Simulation summary

With r2SCAN, we obtain for the (130) face of Ca1 Na1 O6 Ta2 (Cmmm) an adsorption energy E_ads of F at the r2SCAN level of -3.255 eV. Calculations on the (210) face of Hf1 Sb1 Zr1 (Pnma) with r2SCAN yield an adsorption energy E_ads of F at the r2SCAN level of -2.783 eV. Calculations on the (201) face of B2 Cr3 (P4/mbm) with r2SCAN yield an adsorption energy E_ads of F at the r2SCAN level of -1.418 eV. With r2SCAN, we obtain for the (001) face of C1 Si1 Ta3 (Cmcm) an adsorption energy E_ads of F at the r2SCAN level of -2.23 eV.